Relaxed structures from a DFT study of a Si vacancy near the interface of Al2O3 on Si(001)

They can include metastable forms and reference structures, such as a clean host or a free molecule. Learned potentials proposed many of the starting structures, and made any amorphous part.

A periodic cell (Al54H4O93Si103, charge -1, net moment 1 μB), relaxed in r2SCAN:
254
Lattice="10.8885 0 0 0 10.8885 0 0.0498 0.3116 31.9149" pbc="T T T"
O 9.683 1.677 -0.001
H 2.924 2.096 0.019
O 3.982 7.035 0.118
O 1.31 4.105 0.162
Si 5.052 5.863 0.543
Si 5.954 10.429 0.5
Si 8.293 2.555 0.605
Si 0.152 5.224 0.632
Si 7.672 8.759 0.636
Si 3.001 8.21 0.716
Si 10.607 0.454 0.791
Si 2.316 3.058 0.988
Si 1.334 6.93 1.819
Si 6.727 6.98 1.825
Si 6.867 1.255 1.91
Si 9.384 9.709 1.936
Si 9.471 4.117 2.001
Si 4.043 4.265 1.978
Si 4.231 9.692 1.986
Si 1.078 1.569 2.363
Si 5.506 2.805 3.139
Si 8.138 5.641 3.149
Si 10.879 8.314 3.156
Si 2.76 0.156 3.275
Si 2.672 5.623 3.312
Si 5.489 8.286 3.358
Si 8.315 0.262 3.513
Si 10.473 2.864 3.788
Si 6.897 4.176 4.498
Si 4.144 1.526 4.596
Si 4.11 6.907 4.645
Si 9.544 6.958 4.561
Si 1.404 9.616 4.563
Si 6.896 9.657 4.62
Si 1.322 4.249 4.663
Si 8.562 2.843 5.588
Si 0.051 0.109 5.896
Si 5.542 0.16 5.939
Si 2.76 2.879 5.947
Si 5.531 5.519 5.925
Si 0.056 5.673 5.995
Si 2.791 8.313 5.975
Si 8.226 8.298 5.976
Si 7.067 1.537 7.121
Si 9.591 4.224 7.25
Si 1.402 1.473 7.272
Si 4.166 4.201 7.293
Si 6.865 6.909 7.301
Si 4.16 9.694 7.306
Si 9.629 9.658 7.291
Si 1.448 6.984 7.354
Si 8.279 0.153 8.62
Si 0.061 2.863 8.632
Si 5.621 2.858 8.553
Si 2.785 0.143 8.66
Si 2.823 5.575 8.662
Si 8.243 5.565 8.651
Si 0.09 8.339 8.689
Si 5.513 8.301 8.653
Si 4.217 1.509 9.934
Si 9.606 1.506 10.04
Si 1.441 4.213 9.992
Si 6.889 4.215 10.012
Si 4.17 6.938 10.04
Si 9.605 6.963 10.001
Si 6.91 9.672 9.982
Si 1.432 9.688 10.065
Si 5.564 0.171 11.318
Si 2.822 2.837 11.315
Si 0.083 5.602 11.333
Si 0.064 0.148 11.442
Si 8.214 2.852 11.402
Si 5.575 5.599 11.399
Si 2.793 8.293 11.392
Si 8.253 8.316 11.387
Si 4.222 9.688 12.639
Si 4.198 4.174 12.661
Si 9.576 4.285 12.678
Si 1.461 1.523 12.759
Si 6.865 1.479 12.802
Si 1.412 6.928 12.752
Si 6.942 6.963 12.812
Si 9.555 9.679 12.815
Si 10.888 2.938 14.024
Si 2.855 5.515 13.982
Si 2.893 10.991 14.032
Si 5.484 2.858 14.14
Si 10.908 8.274 14.139
Si 5.564 8.416 14.071
Si 8.182 0.144 14.249
Si 8.309 5.571 14.199
Si 4.182 6.97 15.239
Si 1.47 4.193 15.346
Si 1.471 9.672 15.34
Si 4.127 1.476 15.541
Si 9.533 1.656 15.498
Si 6.861 4.195 15.514
Si 9.623 6.946 15.667
Si 6.794 9.681 15.698
Si 0.496 0.603 16.392
Si 2.185 2.289 16.558
Si 5.718 5.901 16.627
Si 2.7 8.135 16.596
Si 0.542 5.807 16.74
Si 7.982 2.728 17.031
Si 7.995 8.101 17.018
Si 5.611 0.432 17.079
O 1.602 7.014 17.149
O 6.872 6.906 17.286
O 6.987 1.384 17.504
H 4.926 5.352 17.747
H 0.189 0.32 17.825
O 3.606 8.721 17.79
O 2.199 2.363 18.227
O 0.443 5.047 18.195
O 8.531 8.751 18.396
O 8.303 3.347 18.469
O 5.202 0.387 18.724
Al 1.066 3.633 19.237
Al 1.616 0.858 19.271
O 1.507 10.032 19.292
Al 7.03 0.893 19.4
Al 3.739 8.272 19.448
O 8.791 0.613 19.603
O 2.504 4.675 19.596
O 5.442 7.62 19.602
O 0.349 2.058 19.68
Al 1.165 6.055 19.743
O 5.418 4.704 19.828
O 7.927 5.616 19.864
Al 8.654 9.638 19.931
Al 6.263 6.158 20.039
O 2.256 7.478 20.002
Al 7.648 3.778 20.139
O 10.697 7.213 20.097
O 6.592 2.302 20.314
O 6.915 10.167 20.309
Al 4.441 0.217 20.409
Al 0.865 8.786 20.365
O 2.894 1.059 20.505
Al 9.84 1.603 20.63
Al 3.906 4.433 20.579
O 0.276 4.688 20.569
Al 9.128 6.635 20.709
O 4.29 9.409 20.693
O 10.175 9.63 20.813
Al 6.031 8.72 20.97
O 8.084 8.11 21.093
O 9.078 3.135 21.165
O 4.137 3.038 21.631
O 6.111 6.617 21.792
O 5.238 0.735 21.918
O 10.62 0.934 22.047
O 3.411 5.502 22.009
Al 2.806 1.915 22.057
Al 5.856 2.506 22.066
O 6.936 4.059 22.062
Al 10.446 4.437 22.144
O 1.379 9.21 22.127
O 9.09 5.691 22.238
O 1.523 3.131 22.37
Al 10.64 10.036 22.527
O 6.218 9.142 22.74
Al 4.657 6.473 22.759
O 7.371 1.674 22.914
Al 8.207 8.446 22.899
Al 6.672 10.936 22.913
Al 8.33 3.124 22.98
Al 2.175 4.655 22.982
O 0.721 5.615 23.066
Al 7.225 5.577 23.11
O 9.997 8.301 23.191
O 2.175 0.91 23.342
O 3.977 7.967 23.272
O 8.358 10.223 23.251
O 10.075 3.173 23.45
Al 2.421 8.772 23.434
Al 0.428 1.809 23.521
O 5.291 2.736 23.97
O 5.486 5.57 23.994
Al 10.9 6.992 23.972
O 7.654 7.15 23.968
O 7.96 4.351 24.321
Al 4.977 9.186 24.283
O 10.749 10.825 24.253
O 2.984 4.137 24.436
O 5.737 10.834 24.504
O 1.454 7.855 24.606
Al 4.745 4.207 24.715
O 3.204 9.779 24.723
Al 9.13 10.5 24.847
Al 2.152 0.456 25.105
Al 5.083 1.431 25.1
O 1.041 2.066 25.302
O 10.249 6.158 25.385
Al 8.871 5.053 25.621
O 5.701 8.285 25.644
O 3.453 1.589 25.709
Al 7.394 7.68 25.661
O 8.534 9.062 25.695
Al 2.307 3.174 25.871
O 8.544 0.631 26.184
Al 1.98 8.451 26.238
O 4.476 4.35 26.49
O 7.718 6.096 26.459
O 1.44 10.24 26.467
O 5.88 2.037 26.569
O 1.83 4.929 26.566
O 3.455 7.445 26.765
O 9.864 4.221 26.851
Al 0.265 5.759 26.957
Al 3.378 5.711 27.07
Al 7.355 1.39 27.198
O 0.781 7.541 27.229
Al 5.177 8.115 27.418
Al 8.207 9.765 27.362
O 2.714 2.902 27.739
Al 4.712 2.865 27.683
O 7.243 8.287 27.671
Al 0.403 10.872 27.789
O 9.916 9.738 27.939
Al 9.67 2.983 28.055
O 7.956 2.651 28.219
Al 7.606 6.589 28.19
O 7.034 10.892 28.211
O 5.644 6.549 28.267
O 10.612 1.526 28.392
O 4.669 9.442 28.354
Al 10.605 8.161 28.521
O 9.42 6.895 28.572
O 0.504 5.251 28.72
O 4.411 1.361 28.767
O 3.304 5.294 28.847
Al 1.895 4.21 28.886
Al 2.685 1.559 28.976
O 5.584 3.782 28.954
O 1.779 10.958 28.984
Al 5.432 10.759 29.125
O 7.945 5.221 29.307
Al 4.987 5.406 29.422
Al 7.255 3.641 29.569
O 9.908 3.531 29.73
Al 9.794 5.414 29.675
O 1.657 2.73 29.913
O 0.456 8.678 29.936
Al 10.862 2.118 30.284
Al 1.367 9.987 30.449
O 5.667 10.929 30.834
O 5.507 5.532 31.035
O 0.473 0.513 31.173
O 7.501 3.172 31.188
H 8.135 8.698 31.157
O 10.239 5.961 31.252
O 2.642 9.542 31.453

A periodic cell (Al54H4O93Si103, charge +1, net moment 1 μB), relaxed in r2SCAN:
254
Lattice="10.8885 0 0 0 10.8885 0 0.0498 0.3116 31.9149" pbc="T T T"
O 1.397 4.152 0.115
O 4.019 7.054 0.113
Si 5.092 5.881 0.521
Si 5.988 10.387 0.475
Si 8.35 2.545 0.578
Si 0.193 5.184 0.623
Si 7.729 8.733 0.624
Si 10.675 0.437 0.699
Si 3.017 8.211 0.702
Si 2.487 3.106 0.802
Si 6.84 1.298 1.845
Si 1.348 6.921 1.804
Si 6.802 6.939 1.819
Si 9.473 9.681 1.879
Si 4.084 4.303 1.973
Si 4.297 9.641 1.976
Si 1.33 1.516 2.104
Si 9.559 4 2.061
Si 5.498 2.813 3.139
Si 2.855 0.129 3.22
Si 8.213 5.582 3.164
Si 0.022 8.309 3.157
Si 8.166 0.103 3.339
Si 2.669 5.613 3.297
Si 5.533 8.241 3.348
Si 10.801 2.632 3.65
Si 6.837 4.22 4.499
Si 1.389 9.706 4.513
Si 4.145 1.534 4.594
Si 4.065 6.953 4.634
Si 9.553 6.966 4.557
Si 1.358 4.207 4.671
Si 6.859 9.627 4.69
Si 0.044 0.363 5.747
Si 5.483 0.158 5.963
Si 2.803 2.903 5.973
Si 8.141 2.991 6.012
Si 0.035 5.642 5.961
Si 5.491 5.595 5.953
Si 8.259 8.319 5.992
Si 2.73 8.367 5.972
Si 9.619 9.82 7.195
Si 1.402 1.542 7.28
Si 6.869 1.512 7.306
Si 4.148 4.264 7.32
Si 9.587 4.267 7.321
Si 1.397 7.001 7.326
Si 6.859 6.96 7.314
Si 4.108 9.701 7.325
Si 0.055 8.429 8.621
Si 2.74 0.163 8.672
Si 8.255 0.175 8.664
Si 0.048 2.885 8.679
Si 5.503 2.924 8.671
Si 2.78 5.628 8.672
Si 8.197 5.62 8.697
Si 5.486 8.331 8.672
Si 4.128 1.535 9.989
Si 1.412 4.264 10.015
Si 9.58 7.049 9.982
Si 6.878 9.694 10.009
Si 9.579 1.533 10.071
Si 6.865 4.248 10.056
Si 4.145 6.965 10.053
Si 1.395 9.708 10.066
Si 5.527 0.204 11.334
Si 0.05 5.668 11.328
Si 2.762 2.879 11.361
Si 8.191 2.882 11.433
Si 5.541 5.633 11.432
Si 2.765 8.322 11.401
Si 8.218 8.347 11.412
Si 0.036 0.165 11.46
Si 4.17 4.197 12.683
Si 9.552 4.334 12.681
Si 4.191 9.714 12.65
Si 1.418 1.544 12.784
Si 6.832 1.507 12.818
Si 1.386 6.962 12.763
Si 6.916 6.989 12.834
Si 9.528 9.703 12.834
Si 10.856 2.975 14.032
Si 2.823 5.542 13.995
Si 2.864 11.016 14.046
Si 5.536 8.446 14.084
Si 5.455 2.881 14.161
Si 8.28 5.594 14.218
Si 10.884 8.297 14.156
Si 8.152 0.168 14.258
Si 4.156 6.995 15.242
Si 1.45 4.209 15.356
Si 1.444 9.697 15.354
Si 9.502 1.685 15.494
Si 6.834 4.215 15.529
Si 4.104 1.49 15.553
Si 9.606 6.961 15.676
Si 6.773 9.703 15.705
Si 0.456 0.623 16.397
Si 2.159 2.297 16.566
Si 5.689 5.924 16.636
Si 2.68 8.159 16.608
Si 0.525 5.82 16.755
Si 7.96 2.741 17.04
Si 7.98 8.118 17.02
Si 5.597 0.447 17.092
O 1.579 7.036 17.136
O 6.855 6.925 17.267
O 6.972 1.397 17.499
H 0.13 0.327 17.82
H 4.893 5.381 17.754
O 3.608 8.729 17.787
O 2.193 2.362 18.226
O 0.441 5.051 18.196
O 8.525 8.766 18.387
O 8.301 3.358 18.467
O 5.197 0.383 18.725
Al 1.06 3.633 19.249
Al 1.618 0.856 19.285
O 1.494 10.034 19.262
Al 7.031 0.889 19.411
Al 3.752 8.264 19.446
O 8.791 0.614 19.596
O 2.502 4.672 19.595
O 5.453 7.618 19.586
O 0.348 2.054 19.681
O 5.417 4.704 19.816
Al 1.171 6.053 19.759
O 7.93 5.616 19.857
Al 8.655 9.639 19.933
Al 6.266 6.154 20.037
O 2.261 7.478 19.987
Al 7.648 3.78 20.148
O 10.701 7.212 20.091
O 6.592 2.301 20.311
Al 0.868 8.787 20.349
O 6.914 10.166 20.309
Al 4.444 0.205 20.419
O 2.899 1.049 20.505
Al 9.839 1.599 20.631
Al 3.909 4.428 20.575
O 0.273 4.683 20.569
Al 9.133 6.632 20.705
O 4.295 9.396 20.695
O 10.181 9.633 20.804
Al 6.04 8.708 20.97
O 8.091 8.111 21.084
O 9.08 3.132 21.163
O 4.143 3.033 21.624
O 6.116 6.622 21.783
O 5.241 0.729 21.922
O 10.62 0.929 22.048
O 3.416 5.494 22.008
Al 2.817 1.91 22.056
Al 5.859 2.501 22.064
O 6.939 4.058 22.054
Al 10.447 4.435 22.146
O 1.39 9.204 22.109
O 9.092 5.69 22.234
O 1.535 3.125 22.377
Al 10.655 10.03 22.518
O 6.233 9.135 22.737
Al 4.664 6.465 22.753
O 7.374 1.67 22.911
Al 8.214 8.444 22.891
Al 6.682 10.929 22.913
Al 8.335 3.117 22.977
Al 2.182 4.65 22.986
O 0.726 5.609 23.055
Al 7.234 5.574 23.102
O 10.005 8.299 23.18
O 2.177 0.897 23.327
O 3.992 7.96 23.262
O 8.366 10.217 23.259
O 10.08 3.171 23.449
Al 2.434 8.758 23.413
Al 0.435 1.807 23.511
O 5.29 2.733 23.964
O 5.498 5.568 23.987
Al 10.908 6.987 23.956
O 7.667 7.146 23.963
O 10.772 10.806 24.249
O 7.962 4.346 24.315
Al 4.99 9.175 24.276
O 2.986 4.153 24.458
O 5.749 10.822 24.502
O 1.47 7.835 24.587
Al 4.76 4.207 24.712
O 3.211 9.76 24.712
Al 9.153 10.478 24.844
Al 2.15 0.428 25.077
Al 5.085 1.418 25.082
O 1.042 2.047 25.3
O 10.274 6.145 25.373
Al 8.884 5.054 25.601
O 5.719 8.282 25.646
O 3.453 1.562 25.681
Al 7.411 7.674 25.652
O 8.568 9.041 25.71
Al 2.329 3.131 25.854
O 8.581 0.609 26.193
Al 1.996 8.429 26.213
O 1.447 10.212 26.443
O 4.515 4.341 26.491
O 7.745 6.098 26.458
O 5.884 2.007 26.56
O 1.846 4.875 26.645
O 9.875 4.223 26.837
O 3.47 7.426 26.755
Al 0.273 5.745 26.95
Al 3.417 5.696 27.067
Al 7.363 1.36 27.175
O 0.794 7.52 27.215
Al 5.194 8.101 27.413
Al 8.239 9.742 27.37
O 2.766 2.861 27.714
Al 4.74 2.85 27.678
O 7.254 8.281 27.685
Al 0.413 10.86 27.738
Al 9.666 2.968 28.008
O 9.946 9.721 27.977
O 7.96 2.627 28.197
Al 7.621 6.583 28.186
O 7.054 10.874 28.21
O 10.628 1.518 28.34
O 5.659 6.531 28.263
O 4.675 9.408 28.378
Al 10.639 8.132 28.523
O 9.424 6.9 28.612
O 0.498 5.248 28.734
O 4.442 1.337 28.779
Al 1.903 4.201 28.784
O 3.328 5.27 28.844
Al 2.713 1.535 28.945
O 1.795 10.935 28.945
O 5.605 3.754 28.968
Al 5.456 10.737 29.102
O 7.955 5.204 29.299
Al 5.008 5.381 29.409
Al 7.285 3.619 29.549
O 9.899 3.494 29.7
Al 9.796 5.391 29.669
O 1.662 2.716 29.861
O 0.532 8.582 29.948
Al 10.883 2.082 30.172
Al 1.4 9.944 30.387
O 5.709 10.89 30.826
O 5.526 5.526 31.032
O 0.44 0.461 31.071
O 7.536 3.19 31.193
H 8.217 8.668 31.159
O 10.183 5.867 31.305
O 2.626 9.59 31.5
H 3.263 2.637 31.677
O 9.764 1.969 31.908

A periodic cell (Al54H4O93Si103, charge +2), relaxed in r2SCAN:
254
Lattice="10.8885 0 0 0 10.8885 0 0.0498 0.3116 31.9149" pbc="T T T"
O 9.63 1.654 0.033
O 3.965 7.058 0.122
O 1.302 4.095 0.166
Si 5.028 5.875 0.519
Si 5.94 10.381 0.485
Si 8.286 2.563 0.561
Si 0.144 5.203 0.613
Si 7.676 8.716 0.619
Si 10.622 0.476 0.717
Si 2.969 8.215 0.714
Si 2.341 3.054 0.929
Si 1.324 6.901 1.813
Si 6.719 6.958 1.827
Si 9.484 9.628 1.833
Si 6.78 1.33 1.867
Si 9.447 4.094 1.995
Si 4.026 4.274 1.964
Si 4.217 9.681 1.992
Si 1.113 1.551 2.292
Si 5.451 2.825 3.173
Si 8.123 5.616 3.158
Si 10.88 8.264 3.169
Si 8.072 10.865 3.223
Si 2.759 0.156 3.265
Si 2.639 5.595 3.31
Si 5.485 8.284 3.349
Si 10.485 2.798 3.716
Si 6.848 4.192 4.52
Si 1.39 9.616 4.534
Si 4.11 1.52 4.612
Si 4.066 6.922 4.645
Si 9.517 6.935 4.564
Si 1.283 4.208 4.686
Si 6.843 9.613 4.74
Si 8.431 2.876 5.729
Si 5.487 5.54 5.947
Si 5.492 0.177 5.983
Si 2.739 2.872 5.968
Si 0.016 5.651 5.997
Si 2.758 8.321 6.002
Si 8.225 8.256 6.014
Si 0.118 10.921 6
Si 6.998 1.531 7.196
Si 1.383 1.502 7.314
Si 4.128 4.216 7.309
Si 9.574 4.23 7.297
Si 6.826 6.905 7.329
Si 4.125 9.688 7.333
Si 9.575 9.661 7.322
Si 1.414 6.97 7.351
Si 5.562 2.873 8.596
Si 2.753 0.123 8.695
Si 8.242 0.156 8.671
Si 0.024 2.862 8.684
Si 2.786 5.579 8.684
Si 8.195 5.562 8.685
Si 0.074 8.329 8.709
Si 5.483 8.299 8.685
Si 4.165 1.515 9.96
Si 1.41 4.223 10.019
Si 6.85 4.213 10.044
Si 9.563 6.967 10.013
Si 6.87 9.671 10.013
Si 9.572 1.503 10.078
Si 4.135 6.937 10.059
Si 1.395 9.681 10.091
Si 5.521 0.173 11.339
Si 2.783 2.843 11.345
Si 8.176 2.851 11.434
Si 0.049 5.607 11.354
Si 5.538 5.602 11.43
Si 2.764 8.287 11.42
Si 8.217 8.316 11.415
Si 0.031 0.141 11.473
Si 4.168 4.17 12.682
Si 9.541 4.289 12.694
Si 4.187 9.688 12.657
Si 1.429 1.518 12.776
Si 6.824 1.479 12.821
Si 1.378 6.927 12.77
Si 6.911 6.96 12.831
Si 9.524 9.675 12.838
Si 10.86 2.936 14.039
Si 2.822 5.511 14.004
Si 5.537 8.421 14.092
Si 2.861 10.99 14.053
Si 5.448 2.855 14.168
Si 8.277 5.567 14.223
Si 10.878 8.269 14.164
Si 8.146 0.141 14.264
Si 4.157 6.967 15.241
Si 1.447 4.18 15.36
Si 1.437 9.674 15.354
Si 9.501 1.653 15.497
Si 6.831 4.191 15.526
Si 4.099 1.466 15.556
Si 9.601 6.936 15.678
Si 6.769 9.683 15.71
Si 0.446 0.59 16.416
Si 2.152 2.269 16.579
Si 5.685 5.899 16.644
Si 2.68 8.14 16.611
Si 0.525 5.797 16.763
Si 7.959 2.725 17.045
Si 7.977 8.098 17.032
Si 5.595 0.433 17.106
O 1.58 7.015 17.125
O 6.855 6.901 17.262
O 6.97 1.384 17.498
H 0.113 0.286 17.833
H 4.89 5.354 17.76
O 3.613 8.717 17.777
O 2.206 2.346 18.232
O 0.44 5.033 18.2
O 8.526 8.755 18.388
O 8.3 3.358 18.461
O 5.195 0.373 18.731
Al 1.629 0.849 19.304
Al 1.07 3.627 19.26
O 1.514 10.027 19.255
Al 7.035 0.885 19.424
Al 3.764 8.263 19.443
O 8.795 0.613 19.595
O 2.514 4.669 19.585
O 5.468 7.626 19.564
O 0.354 2.048 19.677
O 5.429 4.708 19.811
Al 1.185 6.049 19.767
O 7.939 5.622 19.851
Al 8.662 9.637 19.936
Al 6.275 6.162 20.025
O 2.273 7.475 19.98
Al 7.65 3.786 20.15
O 10.713 7.208 20.088
O 6.596 2.305 20.309
Al 0.88 8.784 20.348
O 6.919 10.162 20.31
Al 4.449 11.084 20.432
O 2.907 1.044 20.517
Al 9.842 1.601 20.632
Al 3.92 4.431 20.57
O 0.294 4.68 20.578
Al 9.141 6.637 20.703
O 4.304 9.386 20.702
O 10.195 9.637 20.795
Al 6.05 8.697 20.976
O 8.104 8.116 21.083
O 9.085 3.136 21.158
O 4.153 3.037 21.618
O 6.116 6.649 21.767
O 5.249 0.733 21.924
O 10.629 0.933 22.045
O 6.947 4.069 22.049
O 3.423 5.501 21.999
Al 2.834 1.914 22.062
Al 5.867 2.507 22.062
O 1.401 9.206 22.105
Al 10.453 4.445 22.15
O 9.098 5.695 22.23
O 1.551 3.127 22.385
Al 10.666 10.034 22.515
Al 4.668 6.478 22.743
O 6.247 9.142 22.741
O 7.38 1.679 22.909
Al 8.225 8.454 22.891
Al 6.693 10.935 22.914
Al 8.343 3.125 22.975
Al 2.19 4.66 22.983
O 0.733 5.617 23.057
Al 7.245 5.583 23.1
O 10.016 8.307 23.175
O 2.188 0.896 23.325
O 4 7.97 23.264
O 8.381 10.228 23.253
O 10.089 3.177 23.444
Al 2.443 8.768 23.414
Al 0.447 1.814 23.506
O 5.296 2.746 23.956
O 5.51 5.58 23.971
Al 10.92 7 23.956
O 7.678 7.153 23.958
O 10.788 10.81 24.249
O 7.972 4.356 24.314
Al 5 9.184 24.276
O 2.995 4.176 24.459
O 5.758 10.832 24.501
O 1.478 7.848 24.591
Al 4.773 4.222 24.702
O 3.218 9.764 24.721
Al 9.167 10.486 24.839
Al 2.161 0.437 25.075
Al 5.096 1.43 25.073
O 1.05 2.057 25.295
O 10.282 6.165 25.376
Al 8.891 5.072 25.599
Al 7.421 7.687 25.645
O 5.731 8.296 25.647
O 3.465 1.574 25.669
O 8.581 9.05 25.704
Al 2.34 3.138 25.84
O 8.585 0.613 26.192
Al 2.014 8.453 26.212
O 5.896 2.025 26.55
O 4.535 4.368 26.481
O 7.751 6.115 26.457
O 1.467 10.236 26.453
O 1.853 4.889 26.659
O 9.88 4.246 26.841
O 3.486 7.45 26.751
Al 3.433 5.721 27.048
Al 0.278 5.776 26.95
Al 7.373 1.378 27.168
O 0.811 7.548 27.227
Al 5.21 8.125 27.415
Al 8.248 9.766 27.358
O 2.791 2.875 27.692
Al 4.755 2.876 27.661
O 7.264 8.308 27.686
Al 0.424 10.887 27.733
Al 9.673 2.995 28.012
O 9.955 9.752 27.966
O 7.97 2.646 28.19
Al 7.629 6.607 28.182
O 7.065 10.899 28.215
O 10.651 1.553 28.336
O 5.677 6.558 28.27
O 4.686 9.427 28.388
Al 10.643 8.166 28.523
O 9.433 6.924 28.6
Al 1.92 4.233 28.731
O 0.501 5.263 28.73
O 4.463 1.362 28.778
O 3.338 5.301 28.825
Al 2.736 1.563 28.933
O 5.609 3.782 28.953
O 1.793 10.976 28.965
Al 5.468 10.761 29.097
O 7.965 5.223 29.299
Al 5.011 5.405 29.397
Al 7.284 3.639 29.529
O 9.904 3.509 29.718
Al 9.803 5.417 29.653
O 1.702 2.763 29.843
O 0.492 8.648 29.967
Al 10.933 2.122 30.142
Al 1.382 9.995 30.404
O 5.697 10.908 30.839
O 5.496 5.542 31.034
O 0.46 0.546 31.113
H 8.165 8.681 31.149
O 7.475 3.184 31.175
O 10.188 5.93 31.276
O 2.588 9.61 31.53
H 3.011 2.419 31.875
